Calculated properties

We ran HSE06 on Ti on W's site beside O on Se's site in free-standing monolayer 2H-WSe2 and found that its most stable charge with Fermi level in mid gap is -1 e, its highest stable charge is 0.00 e and its lowest stable charge is -2 e.
When Al_Mo in free-standing monolayer 2H-MoSe2 is calculated with dielectric-dependent range-separated hybrid r2SCAN, the most stable charge with Fermi level in mid gap is 0.00 e, the highest stable charge is 1 e and the lowest stable charge is -2 e.
When O on Se's site in free-standing monolayer 1T-HfSe2 is calculated with dielectric-dependent range-separated hybrid r2SCAN, the most stable charge with Fermi level in mid gap is 0.00 e and the only stable charge is 0.00 e.
When As_S in free-standing monolayer 2H-MoS2 is calculated with r2SCAN+rVV10, the most stable charge with Fermi level in mid gap is -1 e.
When substitutional CO on the Te site in a freestanding 2H-MoTe2 monolayer is calculated with rev-vdW-DF2, the most stable charge with Fermi level in mid gap is 0.00 e.
We ran HSE06 on an adatom of Co on free-standing monolayer h-BN and found that its most stable charge with Fermi level in mid gap is 0.00 e, its highest stable charge is 1 e and its lowest stable charge is -1 e.
We ran HSE06 on S at the Ge site of monolayer GeS in its puckered, phosphorene-type phase (free-standing) (remark: a charge is only barely stable) and found that its most stable charge with Fermi level in mid gap is 0.00 e, its highest stable charge is 2 e and its lowest stable charge is -2 e.
When Cr_S in free-standing monolayer 2H-WS2 is calculated with rev-vdW-DF2, the most stable charge with Fermi level in mid gap is 0.00 e.
We ran rev-vdW-DF2 on Au on S's site in free-standing monolayer 1T-SnS2 and found that its most stable charge with Fermi level in mid gap is 1 e.
We ran HSE06 on Al adatom on a freestanding 1T-phase PtSe2 monolayer and found that its most stable charge with Fermi level in mid gap is 0.00 e, its highest stable charge is 1 e and its lowest stable charge is -1 e.
We ran HSE06 on W_Se point defect in 1L Janus WSSe (2H), free-standing and found that its most stable charge with Fermi level in mid gap is 0.00 e, its highest stable charge is 1 e and its lowest stable charge is -1 e.
When Au substituting for Pd in freestanding pentagonal-structured monolayer PdS2 is calculated with HSE06, the most stable charge with Fermi level in mid gap is 0.00 e, the highest stable charge is 1 e and the lowest stable charge is 0.00 e.
When Br_Se defect in a free-standing InSe monolayer is calculated with r2SCAN+rVV10, the most stable charge with Fermi level in mid gap is 1 e.
When Pd substituting for Se in freestanding pentagonal-structured monolayer PdSe2 is calculated with r2SCAN+rVV10, the most stable charge with Fermi level in mid gap is 0.00 e.
When P on Sb's site in free-standing monolayer antimonene (buckled honeycomb) is calculated with r2SCAN+rVV10, the most stable charge with Fermi level in mid gap is 0.00 e.
We ran rev-vdW-DF2 on C_S point defect in 1L Janus MoSSe (2H), free-standing and found that its most stable charge with Fermi level in mid gap is 0.00 e.
We ran rev-vdW-DF2 on the Co adatom defect in free-standing monolayer phosphorene and found that its most stable charge with Fermi level in mid gap is 0.00 e.
When OH at the S site of a free-standing CdI2-type (1T) ZrS2 monolayer is calculated with r2SCAN+rVV10, the most stable charge with Fermi level in mid gap is 1 e.
When H_ad on free-standing ML 2H-WTe2 is calculated with r2SCAN+rVV10, the most stable charge with Fermi level in mid gap is 1 e.
When Zn on Ga's site in free-standing monolayer GaTe is calculated with r2SCAN+rVV10, the most stable charge with Fermi level in mid gap is -1 e.
When substitutional Cu on the Hf site in freestanding 1T-HfS2 monolayer is calculated with dielectric-dependent range-separated hybrid r2SCAN (remark: a further charge may be stable), the most stable charge with Fermi level in mid gap is -1 e, the highest stable charge is 1 e and the lowest stable charge is -2 e.
We ran HSE06 on an adatom of Ni on free-standing monolayer 1T-SnSe2 and found that its most stable charge with Fermi level in mid gap is 1 e, its highest stable charge is 1 e and its lowest stable charge is 0.00 e.